DFT results

Task: estimate the DFT (r2SCAN) result for Co5 Ni3 (P4/mmm, no. 123).
Answer: magnetic moment 1.4 μB per atom

Task: estimate the r²SCAN+rVV10 result for Na2MgPb (P63/mmc).
Answer: magnetic moment 0.0 μB per atom

Q: What does DFT (r2SCAN) give for As1 Be3 P1 (I212121, no. 24)?
A: The magnetic moment is 0.0 μB per atom.

Task: estimate the DFT (PBEsol) result for Nb1 Sc1 Zr1 (I4mm, no. 107).
Answer: magnetic moment 0.0 μB per atom

Q: What does DFT (r2SCAN) give for Co1 Sc1 Si1 Zr1 (Amm2, no. 38)?
A: The magnetic moment is 0.0 μB per atom.

Q: What does DFT (r2SCAN) give for Na1 Ni3 Sr2 (P63/mmc, no. 194)?
A: The magnetic moment is 0.0 μB per atom.

Task: estimate the DFT (r2SCAN) result for Fe9 N8 (R3m, no. 160).
Answer: magnetic moment 0.1 μB per atom

Task: estimate the DFT (r2SCAN) result for H4 Os1 P4 (C2/m, no. 12).
Answer: magnetic moment 0.0 μB per atom